Relaxed structures from a DFT study of Os on Zn's site in ZnO (P63mc)

They can include metastable forms and reference structures, such as a clean host or a free molecule. Learned potentials proposed many of the starting structures, and made any amorphous part.

A periodic cell (O70OsZn69, charge +1, net moment 3 μB), relaxed in HSE06:
140
Lattice="0 11.2078 -5.2115 8.0885 -8.4059 -5.2115 -8.0885 -8.4059 -5.2115" pbc="T T T"
O -0.005 -3.747 -13.704
O -0.005 -9.33 -13.648
Zn -3.246 -1.901 -13.065
Zn -0.01 -7.46 -13.037
Zn -1.614 -4.671 -13.046
Zn 1.604 -4.679 -13.04
Zn -0.006 -1.891 -13.044
Zn 3.207 -1.913 -13.011
O -3.218 -7.47 -11.054
O 0.01 -7.472 -11.056
O -1.612 -4.674 -11.071
O 1.63 -4.684 -11.06
O -3.246 -1.888 -11.074
O 0.009 -1.892 -11.057
O -4.861 0.936 -11.059
O -0.005 -13.042 -10.995
O -1.622 -10.263 -11.027
O 1.61 -10.262 -11.041
O 3.271 -7.478 -11.047
O 3.237 -1.889 -11.037
O -1.619 0.93 -10.968
O 1.618 0.92 -11.035
O 4.829 0.912 -11.004
Zn 0.014 -14.94 -10.474
Zn -1.62 -0.992 -10.474
Zn -3.276 1.895 -10.458
Zn 6.472 1.853 -10.47
Zn -1.628 -12.117 -10.373
Zn 1.631 -12.123 -10.396
Zn -0.007 -9.332 -10.403
Zn -1.603 -6.537 -10.426
Zn 1.63 -6.549 -10.428
Zn -3.229 -3.752 -10.432
Zn 0.012 -3.761 -10.429
Zn 3.244 -3.757 -10.415
Zn 1.62 -0.953 -10.421
Zn 4.849 -0.96 -10.392
Zn -4.851 -0.933 -10.441
Zn -6.479 1.863 -10.42
Zn 0.034 1.892 -10.447
Zn 3.225 1.864 -10.393
O -4.862 -6.532 -8.457
O 1.607 -6.547 -8.452
O 0.003 -3.751 -8.452
O -3.235 -3.748 -8.456
O -4.838 -0.913 -8.46
O 6.473 1.879 -8.491
O 1.631 4.678 -8.451
O 4.884 4.653 -8.536
O 1.613 -12.151 -8.423
O -1.625 -12.132 -8.397
O 3.179 -9.35 -8.438
O -3.245 -9.335 -8.422
O -0.034 -9.34 -8.418
O -1.622 -6.535 -8.449
O 4.792 -6.5 -8.381
O -6.443 -3.675 -8.449
O 3.233 -3.725 -8.44
O 6.451 -3.683 -8.436
O -1.617 -0.963 -8.44
O 1.611 -0.933 -8.44
O 4.839 -0.92 -8.424
O -6.468 1.86 -8.445
O -3.235 1.874 -8.438
O 0.015 1.878 -8.42
O 3.234 1.876 -8.424
O -4.855 4.641 -8.442
O -1.616 4.669 -8.448
Zn -1.611 0.92 -8.212
Zn -4.863 -10.281 -7.829
Zn -1.64 -10.27 -7.772
Zn 1.57 -10.286 -7.805
Zn -3.24 -7.458 -7.827
Zn -0.008 -7.463 -7.819
Zn 3.214 -7.487 -7.801
Zn -4.863 -4.666 -7.822
Zn -1.617 -4.672 -7.82
Zn 1.628 -4.682 -7.828
Zn 4.857 -4.641 -7.791
Zn -3.263 -1.892 -7.836
Zn 0.021 -1.897 -7.826
Zn 3.232 -1.867 -7.804
Zn -6.459 -1.816 -7.808
Zn 6.456 -1.823 -7.789
Zn -4.86 0.938 -7.809
Zn 1.642 0.923 -7.811
Zn 4.865 0.951 -7.825
Zn -3.227 3.75 -7.805
Zn 0.012 3.773 -7.828
Zn 3.264 3.756 -7.848
Zn -1.627 6.541 -7.816
Zn 1.614 6.543 -7.822
Zn 4.674 -10.386 -7.739
O 6.559 -7.524 -6.071
O -3.264 -1.892 -5.857
O 3.239 3.742 -5.862
O 0.01 3.773 -5.851
O -6.453 -7.478 -5.837
O -3.232 -7.457 -5.844
O 0.012 -7.461 -5.834
O 3.252 -7.491 -5.828
O -4.87 -4.674 -5.845
O -1.62 -4.666 -5.841
O 1.632 -4.676 -5.848
O 4.876 -4.669 -5.817
O 0.009 -1.892 -5.844
O 3.234 -1.867 -5.824
O 1.64 0.933 -5.831
O -3.211 3.713 -5.832
O -1.623 6.539 -5.84
O 1.616 6.552 -5.847
O 0.006 9.321 -5.835
Zn 4.92 -6.574 -5.331
Zn -4.85 -6.532 -5.205
Zn -1.612 -6.532 -5.215
Zn 1.646 -6.535 -5.216
Zn -3.251 -3.765 -5.211
Zn 0.015 -3.769 -5.215
Zn 3.245 -3.744 -5.214
Zn -1.633 -1.083 -5.236
Zn -4.861 -0.935 -5.198
Zn 1.615 -0.938 -5.21
Zn 4.848 -0.925 -5.196
Zn 3.269 1.881 -5.225
Zn 0.12 1.957 -5.23
Zn -1.616 4.682 -5.196
Zn 1.644 4.698 -5.214
Zn -0.005 7.459 -5.2
O -1.514 0.873 -5.065
Zn -3.256 1.883 -5.143
O -3.272 -3.792 -3.237
O -0.009 -3.737 -3.239
O 3.232 -3.739 -3.235
O -1.784 -1.12 -3.17
O 1.599 -0.93 -3.234
O 0.076 2.104 -3.162
Os -1.364 0.786 -2.945
Zn 0.007 -1.889 -2.583
Zn 1.639 0.93 -2.587
Zn 0.005 3.948 -2.522

A periodic cell (O70OsZn69, charge +2), relaxed in HSE06:
140
Lattice="0 11.2078 -5.2115 8.0885 -8.4059 -5.2115 -8.0885 -8.4059 -5.2115" pbc="T T T"
O -0.016 -3.744 -13.703
O -0.003 -9.344 -13.642
Zn -0.02 -7.469 -13.034
Zn -1.618 -4.671 -13.029
Zn 1.599 -4.662 -13.041
Zn -3.24 -1.886 -13.042
Zn 0.005 -1.886 -13.042
Zn 3.234 -1.874 -13.023
O -3.227 -7.478 -11.054
O -0.008 -7.478 -11.054
O -1.618 -4.672 -11.06
O 1.621 -4.67 -11.06
O -3.247 -1.881 -11.058
O 0.012 -1.881 -11.058
O -0.01 -13.068 -11.019
O -1.618 -10.28 -11.034
O 1.611 -10.275 -11.042
O 3.229 -7.48 -11.049
O 3.245 -1.861 -11.049
O -4.867 0.935 -11.05
O -1.617 0.939 -10.962
O 1.632 0.935 -11.05
O 4.852 0.932 -11.03
Zn -0.024 -14.956 -10.467
Zn -1.618 -0.988 -10.472
Zn -3.279 1.899 -10.457
Zn 0.044 1.899 -10.456
Zn 6.471 1.894 -10.464
Zn -1.618 -12.125 -10.366
Zn 1.622 -12.139 -10.405
Zn -0.007 -9.338 -10.409
Zn -1.618 -6.537 -10.427
Zn 1.595 -6.534 -10.442
Zn -3.236 -3.749 -10.429
Zn 0.001 -3.749 -10.428
Zn 3.22 -3.721 -10.431
Zn -4.857 -0.938 -10.433
Zn 1.622 -0.938 -10.433
Zn 4.859 -0.941 -10.4
Zn -6.474 1.863 -10.392
Zn 3.239 1.863 -10.392
O -4.859 -6.534 -8.457
O 1.624 -6.534 -8.457
O -3.238 -3.742 -8.45
O 0.003 -3.742 -8.45
O -4.856 -0.935 -8.45
O 1.62 -0.935 -8.45
O 6.471 1.883 -8.489
O -1.618 4.671 -8.451
O 4.869 4.662 -8.491
O -1.618 -12.129 -8.396
O 1.623 -12.143 -8.434
O -3.23 -9.336 -8.421
O -0.005 -9.336 -8.421
O 3.246 -9.336 -8.442
O -1.618 -6.53 -8.449
O 4.847 -6.531 -8.37
O -6.472 -3.738 -8.448
O 3.237 -3.738 -8.448
O 6.471 -3.746 -8.437
O -1.618 -0.955 -8.435
O 4.856 -0.939 -8.431
O -6.479 1.868 -8.427
O -3.253 1.878 -8.426
O 0.018 1.878 -8.425
O 3.244 1.868 -8.428
O -4.86 4.672 -8.439
O 1.624 4.672 -8.439
Zn -1.618 0.932 -8.246
Zn -4.84 -10.283 -7.818
Zn -1.618 -10.265 -7.77
Zn 1.605 -10.283 -7.818
Zn 4.768 -10.341 -7.756
Zn -3.225 -7.459 -7.825
Zn -0.01 -7.459 -7.825
Zn 3.135 -7.515 -7.758
Zn -4.85 -4.668 -7.819
Zn -1.618 -4.666 -7.823
Zn 1.615 -4.668 -7.819
Zn -6.471 -1.859 -7.81
Zn -3.259 -1.886 -7.834
Zn 0.024 -1.886 -7.833
Zn 3.235 -1.859 -7.81
Zn 6.471 -1.854 -7.795
Zn -4.881 0.921 -7.822
Zn 1.646 0.921 -7.822
Zn 4.873 0.937 -7.823
Zn 3.254 3.743 -7.829
Zn -3.239 3.765 -7.824
Zn 0.004 3.765 -7.824
Zn -1.618 6.534 -7.814
Zn 1.619 6.532 -7.811
Zn 4.842 -4.559 -7.746
O 6.471 -7.473 -6.058
O -6.471 -7.479 -5.819
O -3.243 -7.454 -5.842
O 0.008 -7.454 -5.842
O 3.235 -7.478 -5.819
O -4.863 -4.668 -5.844
O -1.618 -4.662 -5.843
O 1.628 -4.668 -5.843
O 4.863 -4.662 -5.807
O -3.247 -1.872 -5.846
O 0.011 -1.872 -5.846
O 3.242 -1.87 -5.831
O 1.625 0.926 -5.838
O -3.233 3.749 -5.839
O -0.003 3.749 -5.839
O 3.232 3.735 -5.849
O -1.618 6.54 -5.839
O 1.608 6.545 -5.837
O 0.002 9.338 -5.817
Zn 4.877 -6.55 -5.256
Zn -1.618 -1.025 -5.279
Zn -3.314 1.915 -5.272
Zn 0.079 1.916 -5.273
Zn -4.858 -6.523 -5.198
Zn -1.618 -6.529 -5.221
Zn 1.622 -6.523 -5.198
Zn -3.243 -3.754 -5.223
Zn 0.007 -3.753 -5.223
Zn 3.231 -3.733 -5.193
Zn -4.866 -0.943 -5.213
Zn 1.631 -0.943 -5.213
Zn 4.86 -0.933 -5.197
Zn 3.259 1.871 -5.23
Zn -1.618 4.685 -5.207
Zn 1.633 4.685 -5.219
Zn -0.006 7.464 -5.189
O -1.617 0.935 -5.078
O -3.231 -3.736 -3.242
O -0.005 -3.736 -3.242
O 3.23 -3.737 -3.222
O -1.618 -0.944 -3.167
O 1.607 -0.93 -3.23
O 0.007 1.875 -3.161
Os -1.617 0.933 -2.957
Zn 0.085 -1.935 -2.544
Zn 1.718 0.892 -2.547
Zn 0.012 3.847 -2.536

A periodic cell (O70OsZn69, charge +3, net moment 1 μB), relaxed in HSE06:
140
Lattice="0 11.2078 -5.2115 8.0885 -8.4059 -5.2115 -8.0885 -8.4059 -5.2115" pbc="T T T"
O -0.02 -3.749 -13.71
O -0.004 -9.344 -13.645
Zn -0.021 -7.469 -13.03
Zn -1.619 -4.675 -13.023
Zn 1.598 -4.665 -13.036
Zn -3.24 -1.894 -13.039
Zn 0.002 -1.892 -13.036
Zn 3.232 -1.879 -13.022
O -3.225 -7.482 -11.054
O -0.007 -7.483 -11.053
O -1.619 -4.674 -11.06
O 1.621 -4.675 -11.059
O -3.251 -1.887 -11.059
O 0.013 -1.889 -11.057
O 3.248 -1.863 -11.05
O -4.872 0.934 -11.055
O -0.015 -13.07 -11.016
O -1.617 -10.285 -11.036
O 1.605 -10.279 -11.045
O 3.238 -7.484 -11.04
O 1.632 0.933 -11.042
O 4.85 0.936 -11.027
O -1.618 0.937 -10.937
Zn 0.001 -14.944 -10.454
Zn -1.619 -1.003 -10.476
Zn -3.29 1.904 -10.463
Zn 0.05 1.903 -10.452
Zn 6.473 1.869 -10.46
Zn 1.626 -12.135 -10.395
Zn -0.011 -9.34 -10.402
Zn -1.615 -6.538 -10.427
Zn 1.592 -6.537 -10.443
Zn -3.236 -3.753 -10.425
Zn 0 -3.755 -10.424
Zn 3.216 -3.722 -10.436
Zn -4.857 -0.94 -10.434
Zn 1.62 -0.945 -10.433
Zn 4.856 -0.944 -10.398
Zn -6.471 1.854 -10.379
Zn 3.235 1.86 -10.38
Zn -1.622 -12.118 -10.348
O -4.848 -6.53 -8.464
O -1.609 -6.526 -8.451
O 1.631 -6.537 -8.458
O -6.464 -3.73 -8.454
O 3.239 -3.746 -8.453
O -4.852 -0.93 -8.451
O 6.473 1.885 -8.499
O -1.623 4.675 -8.452
O 4.874 4.657 -8.504
O -1.619 -12.129 -8.385
O 1.62 -12.149 -8.43
O -3.229 -9.337 -8.416
O -0.01 -9.337 -8.414
O 3.235 -9.343 -8.443
O -3.238 -3.741 -8.447
O 0.005 -3.743 -8.447
O 6.468 -3.743 -8.443
O -1.617 -0.962 -8.434
O 1.621 -0.942 -8.449
O 4.854 -0.937 -8.432
O -6.48 1.866 -8.422
O -3.258 1.881 -8.427
O 0.019 1.878 -8.403
O 3.248 1.868 -8.421
O -4.862 4.669 -8.435
O 1.627 4.672 -8.439
O 4.893 -6.581 -8.331
Zn -1.623 0.928 -8.318
Zn -4.827 -10.3 -7.82
Zn -1.619 -10.266 -7.754
Zn 1.588 -10.293 -7.81
Zn -3.207 -7.457 -7.828
Zn -0.01 -7.459 -7.822
Zn -4.845 -4.665 -7.816
Zn -1.617 -4.664 -7.824
Zn 1.614 -4.67 -7.82
Zn -3.26 -1.887 -7.837
Zn 0.024 -1.889 -7.836
Zn 3.236 -1.863 -7.812
Zn -6.464 -1.843 -7.812
Zn 6.467 -1.836 -7.792
Zn -4.879 0.922 -7.821
Zn 1.656 0.91 -7.835
Zn 4.877 0.938 -7.819
Zn 3.256 3.745 -7.83
Zn -3.24 3.765 -7.825
Zn 0.001 3.779 -7.84
Zn -1.622 6.536 -7.818
Zn 1.62 6.53 -7.813
Zn 4.724 -10.361 -7.74
Zn 3.1 -7.543 -7.742
Zn 4.84 -4.527 -7.739
O 6.466 -7.479 -6.129
O 3.23 3.734 -5.851
O -6.472 -7.483 -5.818
O -3.247 -7.451 -5.847
O 0.009 -7.454 -5.838
O 3.237 -7.483 -5.815
O -4.868 -4.668 -5.843
O -1.62 -4.66 -5.844
O 1.63 -4.668 -5.846
O 4.87 -4.666 -5.813
O -3.247 -1.863 -5.839
O 0.008 -1.865 -5.839
O 3.249 -1.875 -5.833
O 1.623 0.918 -5.834
O -3.228 3.74 -5.831
O -0.01 3.75 -5.837
O -1.619 6.547 -5.844
O 1.605 6.546 -5.841
O 0.003 9.341 -5.825
Zn 0.068 1.909 -5.412
Zn 4.86 -6.54 -5.255
Zn -1.62 -1.033 -5.298
Zn -3.322 1.917 -5.284
Zn -4.851 -6.518 -5.189
Zn -1.62 -6.528 -5.224
Zn 1.62 -6.52 -5.196
Zn -3.245 -3.755 -5.228
Zn 0.007 -3.759 -5.231
Zn 3.231 -3.736 -5.195
Zn 1.641 -0.955 -5.22
Zn -4.878 -0.949 -5.214
Zn 4.864 -0.934 -5.194
Zn 3.265 1.873 -5.237
Zn -1.623 4.699 -5.214
Zn 1.638 4.688 -5.225
Zn -0.006 7.462 -5.189
O -1.599 0.942 -5.014
O -3.232 -3.732 -3.246
O -0.009 -3.735 -3.249
O 3.232 -3.746 -3.227
O 1.608 -0.936 -3.236
O -1.639 -0.884 -3.126
O -0.02 1.86 -3.064
Os -1.561 0.96 -2.942
Zn 0.114 -1.957 -2.538
Zn 1.81 0.844 -2.522
Zn 0.017 3.949 -2.508

A periodic cell (O70OsZn69, charge +2), relaxed in HSE06:
140
Lattice="0 11.2078 -5.2115 8.0885 -8.4059 -5.2115 -8.0885 -8.4059 -5.2115" pbc="T T T"
O -0.014 -3.745 -13.703
O -0.002 -9.346 -13.642
Zn -0.018 -7.47 -13.034
Zn -1.616 -4.672 -13.029
Zn 1.601 -4.664 -13.041
Zn -3.239 -1.888 -13.042
Zn 0.006 -1.888 -13.042
Zn 3.235 -1.876 -13.023
O -3.226 -7.48 -11.054
O -0.006 -7.48 -11.054
O -1.616 -4.673 -11.06
O 1.622 -4.672 -11.06
O -3.246 -1.883 -11.058
O 0.014 -1.883 -11.058
O -0.008 -13.069 -11.019
O -1.616 -10.281 -11.034
O 1.613 -10.277 -11.042
O 3.23 -7.482 -11.049
O 3.247 -1.862 -11.049
O -4.865 0.934 -11.05
O -1.616 0.937 -10.962
O 1.633 0.934 -11.05
O 4.853 0.931 -11.03
Zn -0.023 -14.957 -10.467
Zn -1.616 -0.989 -10.472
Zn -3.278 1.897 -10.457
Zn 0.045 1.897 -10.456
Zn 6.472 1.893 -10.464
Zn -1.616 -12.126 -10.366
Zn 1.623 -12.14 -10.405
Zn -0.005 -9.34 -10.409
Zn -1.616 -6.538 -10.427
Zn 1.596 -6.536 -10.442
Zn -3.235 -3.75 -10.429
Zn 0.002 -3.75 -10.428
Zn 3.222 -3.722 -10.431
Zn -4.856 -0.939 -10.433
Zn 1.623 -0.939 -10.433
Zn 4.861 -0.943 -10.4
Zn -6.472 1.861 -10.392
Zn 3.24 1.862 -10.392
O -4.858 -6.536 -8.457
O 1.625 -6.536 -8.457
O -3.236 -3.743 -8.45
O 0.004 -3.743 -8.45
O -4.854 -0.936 -8.45
O 1.622 -0.936 -8.45
O 6.472 1.882 -8.489
O -1.617 4.67 -8.451
O 4.87 4.661 -8.491
O -1.616 -12.131 -8.396
O 1.625 -12.144 -8.434
O -3.229 -9.337 -8.421
O -0.003 -9.337 -8.421
O 3.248 -9.337 -8.442
O -1.616 -6.531 -8.449
O 4.848 -6.533 -8.37
O -6.471 -3.739 -8.448
O 3.239 -3.74 -8.448
O 6.472 -3.747 -8.437
O -1.616 -0.957 -8.435
O 4.858 -0.94 -8.431
O -6.477 1.867 -8.427
O -3.251 1.876 -8.426
O 0.019 1.876 -8.425
O 3.245 1.867 -8.428
O -4.858 4.67 -8.439
O 1.626 4.67 -8.439
Zn -1.616 0.93 -8.246
Zn -4.839 -10.285 -7.818
Zn -1.616 -10.266 -7.77
Zn 1.606 -10.285 -7.818
Zn 4.77 -10.343 -7.756
Zn -3.224 -7.46 -7.825
Zn -0.009 -7.46 -7.825
Zn 3.136 -7.516 -7.758
Zn -4.848 -4.67 -7.819
Zn -1.616 -4.668 -7.823
Zn 1.616 -4.669 -7.819
Zn -6.469 -1.86 -7.81
Zn -3.258 -1.888 -7.834
Zn 0.025 -1.888 -7.833
Zn 3.237 -1.861 -7.81
Zn 6.472 -1.855 -7.795
Zn -4.879 0.919 -7.822
Zn 1.647 0.919 -7.822
Zn 4.874 0.936 -7.823
Zn 3.255 3.742 -7.829
Zn -3.238 3.764 -7.824
Zn 0.005 3.764 -7.824
Zn -1.616 6.532 -7.814
Zn 1.621 6.53 -7.811
Zn 4.843 -4.56 -7.746
O 6.472 -7.474 -6.058
O -6.47 -7.48 -5.819
O -3.242 -7.455 -5.842
O 0.009 -7.455 -5.842
O 3.237 -7.48 -5.819
O -4.862 -4.669 -5.844
O -1.616 -4.664 -5.843
O 1.629 -4.669 -5.843
O 4.864 -4.663 -5.807
O -3.245 -1.873 -5.846
O 0.013 -1.873 -5.846
O 3.243 -1.871 -5.831
O 1.627 0.924 -5.838
O -3.232 3.747 -5.839
O -0.001 3.748 -5.839
O 3.234 3.734 -5.849
O -1.616 6.539 -5.839
O 1.609 6.544 -5.837
O 0.003 9.337 -5.818
Zn 4.879 -6.551 -5.256
Zn -1.616 -1.026 -5.279
Zn -3.313 1.914 -5.272
Zn 0.081 1.914 -5.273
Zn -4.857 -6.525 -5.198
Zn -1.616 -6.53 -5.221
Zn 1.624 -6.524 -5.198
Zn -3.241 -3.755 -5.223
Zn 0.009 -3.755 -5.223
Zn 3.232 -3.734 -5.194
Zn -4.865 -0.944 -5.213
Zn 1.632 -0.944 -5.213
Zn 4.861 -0.934 -5.197
Zn 3.26 1.87 -5.231
Zn -1.616 4.684 -5.207
Zn 1.634 4.683 -5.22
Zn -0.005 7.463 -5.189
O -1.616 0.933 -5.078
O -3.229 -3.737 -3.242
O -0.004 -3.737 -3.242
O 3.231 -3.738 -3.222
O -1.616 -0.946 -3.167
O 1.608 -0.931 -3.23
O 0.009 1.873 -3.161
Os -1.616 0.932 -2.957
Zn 0.086 -1.937 -2.544
Zn 1.719 0.89 -2.547
Zn 0.013 3.845 -2.536

A periodic cell (O70OsZn69, charge +2, net moment 2 μB), relaxed in HSE06:
140
Lattice="0 11.2078 -5.2115 8.0885 -8.4059 -5.2115 -8.0885 -8.4059 -5.2115" pbc="T T T"
O -0.016 -9.349 -13.658
O -0.011 -3.756 -13.703
Zn -3.251 -1.9 -13.054
Zn -0.025 -7.474 -13.044
Zn -1.618 -4.679 -13.034
Zn 1.605 -4.677 -13.038
Zn -0.011 -1.9 -13.041
Zn 3.226 -1.884 -13.014
O 1.602 -10.275 -11.053
O -3.209 -7.485 -11.065
O 0 -7.488 -11.064
O -1.614 -4.677 -11.065
O 1.624 -4.685 -11.058
O -3.25 -1.886 -11.07
O 0.007 -1.894 -11.058
O -4.87 0.937 -11.063
O 0 -13.055 -11.012
O -1.624 -10.289 -11.043
O 3.246 -7.487 -11.05
O 3.242 -1.88 -11.04
O -1.623 0.932 -10.96
O 1.616 0.916 -11.033
O 4.84 0.931 -11.02
Zn 0.025 -14.936 -10.456
Zn -1.621 -0.997 -10.475
Zn -3.286 1.898 -10.462
Zn 6.464 1.898 -10.49
Zn -1.629 -12.135 -10.377
Zn 1.634 -12.129 -10.396
Zn -0.017 -9.346 -10.409
Zn 1.603 -6.551 -10.436
Zn -1.604 -6.542 -10.43
Zn 0.006 -3.76 -10.424
Zn -3.228 -3.75 -10.428
Zn 3.228 -3.743 -10.427
Zn 1.617 -0.96 -10.423
Zn -4.853 -0.933 -10.44
Zn 4.853 -0.944 -10.404
Zn -6.482 1.853 -10.403
Zn 0.037 1.894 -10.449
Zn 3.224 1.851 -10.386
O 1.62 -6.552 -8.454
O -4.813 -6.525 -8.466
O -1.602 -6.529 -8.453
O -6.44 -3.702 -8.458
O -3.226 -3.735 -8.452
O -4.844 -0.923 -8.459
O 6.47 1.883 -8.513
O 4.877 4.651 -8.516
O 1.609 -12.167 -8.428
O -1.629 -12.141 -8.405
O 3.17 -9.382 -8.446
O -3.249 -9.341 -8.426
O -0.036 -9.348 -8.421
O 4.822 -6.69 -8.354
O 3.257 -3.779 -8.445
O 6.465 -3.768 -8.439
O 0.01 -3.743 -8.445
O -1.614 -0.957 -8.441
O 1.624 -0.957 -8.439
O 4.849 -0.947 -8.434
O -6.48 1.857 -8.436
O -3.248 1.878 -8.434
O 0.024 1.876 -8.409
O 3.244 1.866 -8.422
O -4.852 4.658 -8.426
O -1.619 4.673 -8.444
O 1.626 4.688 -8.441
Zn -1.615 0.929 -8.265
Zn -4.863 -10.296 -7.831
Zn -1.643 -10.279 -7.771
Zn 1.557 -10.313 -7.803
Zn 4.719 -10.333 -7.756
Zn 3.129 -7.563 -7.758
Zn -3.197 -7.466 -7.826
Zn -0.007 -7.473 -7.82
Zn -4.839 -4.662 -7.819
Zn -1.612 -4.668 -7.82
Zn 1.618 -4.687 -7.822
Zn 4.854 -4.676 -7.788
Zn -3.256 -1.881 -7.83
Zn 0.016 -1.89 -7.818
Zn 3.244 -1.896 -7.814
Zn 6.459 -1.867 -7.804
Zn -6.465 -1.828 -7.818
Zn -4.873 0.928 -7.82
Zn 1.657 0.902 -7.831
Zn 4.877 0.931 -7.835
Zn 3.254 3.748 -7.842
Zn -3.231 3.754 -7.805
Zn 0.01 3.777 -7.835
Zn -1.63 6.543 -7.817
Zn 1.6 6.557 -7.824
O 6.529 -7.447 -6.109
O 3.24 3.739 -5.858
O -6.442 -7.481 -5.811
O -3.232 -7.455 -5.844
O 0.009 -7.46 -5.834
O 3.235 -7.493 -5.809
O -4.859 -4.666 -5.842
O -1.621 -4.66 -5.841
O 1.619 -4.668 -5.846
O 4.866 -4.686 -5.837
O -3.247 -1.858 -5.844
O -0.012 -1.855 -5.828
O 3.238 -1.88 -5.834
O 1.659 0.919 -5.841
O -3.221 3.714 -5.818
O 0.015 3.774 -5.845
O -1.624 6.536 -5.841
O 1.606 6.564 -5.85
O -0.012 9.349 -5.848
Zn 4.887 -6.566 -5.283
Zn 0.144 1.949 -5.331
Zn -4.834 -6.517 -5.184
Zn -1.613 -6.526 -5.215
Zn 1.627 -6.524 -5.202
Zn -3.241 -3.743 -5.216
Zn 0.004 -3.747 -5.223
Zn 3.241 -3.749 -5.216
Zn -1.637 -1.011 -5.223
Zn 1.63 -0.95 -5.216
Zn -4.879 -0.949 -5.206
Zn 4.856 -0.938 -5.204
Zn -3.304 1.886 -5.215
Zn 3.289 1.877 -5.237
Zn -1.616 4.683 -5.208
Zn 1.654 4.71 -5.227
Zn -0.014 7.477 -5.208
O -1.532 0.977 -5.042
O -3.249 -3.742 -3.237
O -0.027 -3.706 -3.243
O 3.227 -3.744 -3.242
O 1.582 -0.929 -3.234
O -1.77 -0.898 -3.149
O 0.161 1.963 -3.112
Os -1.438 1.027 -2.96
Zn -0.011 -1.874 -2.585
Zn 1.804 0.871 -2.532
Zn 0.042 3.928 -2.52

A periodic cell (O70OsZn69, charge +1, net moment 1 μB), relaxed in HSE06:
140
Lattice="0 11.2078 -5.2115 8.0885 -8.4059 -5.2115 -8.0885 -8.4059 -5.2115" pbc="T T T"
O -0.015 -3.744 -13.705
O -0.002 -9.346 -13.644
Zn -0.019 -7.47 -13.036
Zn -1.616 -4.672 -13.03
Zn 1.6 -4.663 -13.042
Zn -3.238 -1.887 -13.043
Zn 0.005 -1.887 -13.042
Zn 3.234 -1.874 -13.024
O -3.226 -7.479 -11.057
O -0.009 -7.479 -11.057
O 3.225 -7.482 -11.05
O -1.618 -4.672 -11.061
O 1.62 -4.67 -11.062
O -3.246 -1.881 -11.059
O 0.011 -1.881 -11.059
O -4.865 0.935 -11.051
O -0.009 -13.069 -11.021
O -1.617 -10.28 -11.037
O 1.611 -10.277 -11.044
O 3.245 -1.86 -11.05
O -1.617 0.938 -10.968
O 1.631 0.936 -11.05
O 4.852 0.933 -11.031
Zn -0.025 -14.957 -10.469
Zn -1.617 -0.983 -10.467
Zn -3.275 1.896 -10.452
Zn 0.04 1.896 -10.452
Zn 6.471 1.896 -10.467
Zn -1.617 -12.125 -10.369
Zn 1.622 -12.139 -10.406
Zn -0.006 -9.339 -10.41
Zn -1.617 -6.537 -10.427
Zn 1.593 -6.534 -10.442
Zn -3.235 -3.748 -10.429
Zn 0 -3.748 -10.429
Zn 3.219 -3.72 -10.432
Zn -4.855 -0.937 -10.434
Zn 1.62 -0.937 -10.433
Zn 4.859 -0.941 -10.402
Zn -6.472 1.863 -10.393
Zn 3.238 1.863 -10.394
O -4.857 -6.535 -8.459
O -1.617 -6.531 -8.45
O 1.623 -6.535 -8.458
O -3.237 -3.743 -8.451
O 0.003 -3.743 -8.451
O -4.855 -0.937 -8.452
O 1.622 -0.936 -8.451
O 6.472 1.882 -8.492
O -1.617 4.671 -8.451
O 4.871 4.661 -8.493
O -1.616 -12.131 -8.4
O 1.623 -12.144 -8.435
O -3.229 -9.337 -8.424
O -0.004 -9.337 -8.424
O 3.247 -9.337 -8.442
O 4.843 -6.531 -8.376
O -6.471 -3.74 -8.45
O 3.237 -3.739 -8.449
O 6.472 -3.748 -8.439
O -1.617 -0.956 -8.433
O 4.858 -0.94 -8.433
O -6.479 1.867 -8.429
O -3.252 1.876 -8.423
O 0.018 1.876 -8.422
O 3.246 1.867 -8.429
O -4.859 4.671 -8.44
O 1.626 4.671 -8.44
Zn -1.617 0.931 -8.215
Zn -4.837 -10.284 -7.818
Zn -1.616 -10.266 -7.772
Zn 1.605 -10.284 -7.818
Zn 4.771 -10.34 -7.758
Zn -3.224 -7.461 -7.824
Zn -0.01 -7.461 -7.824
Zn 3.135 -7.515 -7.76
Zn -4.848 -4.67 -7.819
Zn -1.617 -4.668 -7.823
Zn 1.615 -4.669 -7.819
Zn -6.47 -1.861 -7.811
Zn -3.258 -1.887 -7.833
Zn 0.025 -1.887 -7.833
Zn 3.236 -1.86 -7.811
Zn 6.472 -1.856 -7.797
Zn -4.88 0.919 -7.822
Zn 1.647 0.92 -7.823
Zn 4.875 0.936 -7.825
Zn 3.255 3.742 -7.831
Zn -3.238 3.764 -7.824
Zn 0.004 3.765 -7.824
Zn -1.617 6.533 -7.814
Zn 1.621 6.531 -7.813
Zn 4.841 -4.561 -7.749
O 6.471 -7.472 -6.063
O 3.234 3.736 -5.851
O -6.471 -7.479 -5.821
O -3.243 -7.456 -5.842
O 0.008 -7.456 -5.842
O 3.236 -7.478 -5.82
O -4.863 -4.669 -5.844
O -1.618 -4.663 -5.844
O 1.628 -4.669 -5.844
O 4.863 -4.663 -5.809
O -3.248 -1.873 -5.846
O 0.013 -1.873 -5.846
O 3.243 -1.87 -5.833
O 1.628 0.925 -5.839
O -3.234 3.751 -5.84
O -0.001 3.751 -5.839
O -1.617 6.541 -5.84
O 1.609 6.546 -5.839
O 0.002 9.339 -5.819
Zn 4.878 -6.55 -5.258
Zn -1.617 -1.025 -5.282
Zn -3.317 1.916 -5.276
Zn 0.08 1.915 -5.277
Zn -4.857 -6.525 -5.199
Zn -1.618 -6.531 -5.221
Zn 1.622 -6.525 -5.199
Zn -3.243 -3.755 -5.223
Zn 0.007 -3.754 -5.223
Zn 3.231 -3.733 -5.195
Zn -4.867 -0.944 -5.214
Zn 1.632 -0.943 -5.214
Zn 4.861 -0.933 -5.199
Zn 3.26 1.872 -5.231
Zn -1.618 4.685 -5.208
Zn 1.635 4.685 -5.221
Zn -0.005 7.465 -5.191
O -1.618 0.936 -5.083
O -3.229 -3.737 -3.242
O -0.004 -3.737 -3.242
O 3.232 -3.739 -3.224
O -1.615 -0.943 -3.169
O 1.61 -0.932 -3.232
O 0.009 1.872 -3.164
Os -1.619 0.935 -2.962
Zn 0.086 -1.935 -2.546
Zn 1.72 0.89 -2.549
Zn 0.013 3.843 -2.538
